DFT results

crystal, symmetry, method, result
Pt2Sc3Si4, No. 12, DFT-r2SCAN, average interband contribution to Im(ε) in the 800–2500 nm range 36
Ni3SiY4, No. 25, DFT-r2SCAN, maximum ρλ over the transport axes 55.8 ×10⁻¹⁶ Ω m²